DFT results

crystal	space group	case	method	specific surface energy [J m⁻²]
TaNi5	Cmmm	(100) surface, 9.0 Å film	PET-OMat-S (machine-learned potential)	2.48